When a two-dimensional structure of Bi3SbTeSe5 is calculated with DFT (PBEsol), the formation energy per atom is -0.28 eV/atom.